| crystal | symmetry | theory | average volume per atom [Å³ per atom] |
|---|---|---|---|
| TcAlSi | I4mm | r²SCAN+rVV10 | 13.3 |